Computed values

Formula, Case, Functional, Remark, Result
gaseous IrOCl3, name: trichlorooxoiridium, CCSD(T)//ωB97X-D3(BJ), not checked against measurements; a ground state's spin is unsure; spin-contaminated; lacks the spin-orbit correction, vertical detachment energy of the anion 4.61 eV
gaseous BH3(PH3), name: trihydrido(phosphine)boron, PBE0-D3(BJ)//ωB97X-D3(BJ), not checked against measurements; the ion is at best metastable, "VDE (fragmented anion, loosely held together) 2.61 eV"
gaseous MoO(NH2)2, name: diamidooxomolybdenum, CCSD(T)//ωB97X-D3(BJ), not checked against measurements, vertical detachment energy of the anion 1.13 eV
gaseous Se(OH)2, name: dihydroxoselenium, ωB97M-V//ωB97X-D3(BJ), not checked against measurements; spin-contaminated, vertical detachment energy of the anion 2.70 eV
gaseous AlH(NMe3), name: hydrido(trimethylamine)aluminium, PBE0-D3(BJ)//ωB97X-D3(BJ), not checked against measurements; more diffuse functions might bind the anion more; the ion is at best metastable, "VDE (fragmented anion, loosely held together) 0.39 eV"
gaseous MoCpH(CO)2, name: dicarbonyl(cyclopentadienyl)hydridomolybdenum, B2GP-PLYP-D3(BJ)//ωB97X-D3(BJ), not checked against measurements, vertical detachment energy of the anion 2.52 eV
gaseous Co2(CO)8, name: dicobalt octacarbonyl, ωB97M-V//ωB97X-D3(BJ), not checked against measurements; spin-contaminated, vertical detachment energy of the rearranged anion 2.63 eV
gaseous BCl2(OiPr), name: dichloro(isopropoxy)borane, r²SCAN-D4//ωB97X-D3(BJ), not checked against measurements; the ion is at best metastable, vertical detachment energy of the anion 1.36 eV